Computed values

compound & symmetry & functional & result \\
\hline
AgGaSnSe4 & I-4 & r²SCAN+rVV10 and r²SCAN & elastic constant C11 47.5 GPa; elastic constant C12 21.2 GPa; elastic constant C13 32.4 GPa; elastic constant C33 51.5 GPa; elastic constant C44 24.4 GPa; elastic constant C66 19.0 GPa \\
Ca2MgSb2 & Cmc21 & r²SCAN+rVV10 and r²SCAN & elastic constant C11 96.2 GPa; elastic constant C12 32.3 GPa; elastic constant C13 27.3 GPa; elastic constant C22 71.6 GPa; elastic constant C23 23.3 GPa; elastic constant C33 32.2 GPa \\
γ-Hf(H2PO4)(PO4)·2H2O & - & r²SCAN+rVV10 and r²SCAN & elastic constant C11 94.3 GPa; elastic constant C12 7.6 GPa; elastic constant C13 12.8 GPa; elastic constant C22 162 GPa; elastic constant C23 7.5 GPa; elastic constant C33 30.4 GPa \\
monoclinic Ge4SiS6 & Cc, #9 & r²SCAN+rVV10 and r²SCAN & elastic constant C46 -3.3 GPa \\
AgAlSnTe4 & I-4 & r²SCAN+rVV10 and r²SCAN & elastic constant C11 42.6 GPa; elastic constant C12 19.4 GPa; elastic constant C13 26.8 GPa; elastic constant C33 44.6 GPa; elastic constant C44 22.7 GPa; elastic constant C66 18.7 GPa \\
rhombohedral Zn2MnF6 & R3, #146 & r²SCAN+U and HSE06 & elastic constant C15 1.7 GPa \\
CsBeAsO4 & Pna21 & DFT-r2SCAN & elastic constant C44 46.5 GPa; elastic constant C55 24.6 GPa; elastic constant C66 42.4 GPa \\
ZnGaAlTe4 & I-4 & r²SCAN+rVV10 and r²SCAN & elastic constant C11 56.9 GPa; elastic constant C12 26.7 GPa; elastic constant C13 28.4 GPa; elastic constant C33 56.8 GPa; elastic constant C44 31.3 GPa; elastic constant C66 31.1 GPa \\
monoclinic Ag2TeSeS2 & Cc, #9 & r²SCAN+rVV10 and r²SCAN & elastic constant C46 4.8 GPa \\
rhombohedral MnSc2TiO6 & R3, #146 & r²SCAN+U and HSE06 & elastic constant C15 3.5 GPa \\
orthorhombic BaMnF5 & P212121, #19 & r²SCAN+U and HSE06 & elastic constant C44 26.4 GPa; elastic constant C55 15.9 GPa; elastic constant C66 35.6 GPa \\
monoclinic TlBSe3 & Cc, #9 & DFT-r2SCAN & elastic constant C11 33.8 GPa; elastic constant C12 17.2 GPa; elastic constant C13 14.9 GPa; elastic constant C22 28.2 GPa; elastic constant C23 5.3 GPa; elastic constant C33 75.0 GPa \\
tetragonal ZnInAlSe4 & I-4, #82 & r²SCAN+rVV10 and r²SCAN & elastic constant C16 0.6 GPa \\
monoclinic Hf3SnO8 & P2, #3 & DFT-r2SCAN & elastic constant C11 308 GPa; elastic constant C12 172 GPa; elastic constant C13 170 GPa; elastic constant C22 266 GPa; elastic constant C23 91.4 GPa; elastic constant C33 321 GPa \\
orthorhombic Ba2YScO5 & Cmc21, #36 & DFT-r2SCAN & elastic constant C11 169 GPa; elastic constant C12 69.6 GPa; elastic constant C13 34.3 GPa; elastic constant C22 209 GPa; elastic constant C23 81.6 GPa; elastic constant C33 64.0 GPa \\
monoclinic BiGaTe & Pm, #6 & r²SCAN+rVV10 and r²SCAN & elastic constant C46 -3.2 GPa \\
tetragonal C24H20BCs & I-42m, #121 & r²SCAN+rVV10 and r²SCAN & elastic constant C11 13.0 GPa; elastic constant C12 7.2 GPa; elastic constant C13 4.7 GPa; elastic constant C33 21.5 GPa; elastic constant C44 2.2 GPa; elastic constant C66 8.8 GPa \\
C5H4MgN2O5 & P21 & r²SCAN+rVV10 and r²SCAN & elastic constant C46 -0.6 GPa \\
monoclinic Ba2VOF6 & Cc, #9 & r²SCAN+U and HSE06 & elastic constant C46 1.3 GPa \\
monoclinic Ti3O3N2 & Cm, #8 & DFT-r2SCAN & elastic constant C46 0.1 GPa \\
orthorhombic Zr11VO24 & Pmm2, #25 & r²SCAN+U and HSE06 & elastic constant C11 353 GPa; elastic constant C12 232 GPa; elastic constant C13 80.3 GPa; elastic constant C22 364 GPa; elastic constant C23 85.2 GPa; elastic constant C33 281 GPa \\
BaSrMgSb2 & Cmc21 & r²SCAN+rVV10 and r²SCAN & elastic constant C11 78.5 GPa; elastic constant C12 28.4 GPa; elastic constant C13 23.1 GPa; elastic constant C22 61.9 GPa; elastic constant C23 22.0 GPa; elastic constant C33 35.7 GPa \\
ZnMnGa4Se8 & C2 & r²SCAN+rVV10 and PBEsol+U & elastic constant C44 36.2 GPa; elastic constant C55 16.5 GPa; elastic constant C66 36.4 GPa; elastic constant C15 1.2 GPa; elastic constant C25 0.1 GPa; elastic constant C35 -1.2 GPa \\
orthorhombic Ca2Nb2O7 & Cmc21, #36 & DFT-r2SCAN & elastic constant C11 292 GPa; elastic constant C12 64.6 GPa; elastic constant C13 117 GPa; elastic constant C22 148 GPa; elastic constant C23 57.7 GPa; elastic constant C33 194 GPa \\